First-principles data

α-cristobalite SiO2(101) with 4.9 single silanols per nm², reaction O-AlMeCl* + H2O2 → O-AlCl(OMe)* + H2O (oxidant's insertion; following O-H* + AlMe2Cl → O-AlMeCl* + CH4; the grafted Al is bonded to one O and one OH of the surface), 1.63 nm² cell | HSE06-D3(BJ)//r2SCAN+rVV10 (remark: not checked against measurements; a higher saddle may lie on the way) | intrinsic activation energy (adsorbed state to transition state) 1.66 eV | transition-state energy relative to the separated reactants 0.81 eV | reverse barrier height measured from the adsorbed product state 5.10 eV